First-principles data

Task: estimate the HSE06 result for the S_C–Si_C center in cubic diamond (C) (charge -1, spin 1/2, about Cs symmetry, nucleus: S with 3 C at 1.72 to 1.97 Å and 1 Si at 1.93 Å, part of the defect, 1.97 Å from the atom with the most spin) (remark: the isotropic part lacks core polarization).
Answer: smallest-magnitude principal component of A(³³S) 129 MHz, ³³S HFC tensor principal component (intermediate in magnitude) 131 MHz and largest-magnitude principal component of A(³³S) 203 MHz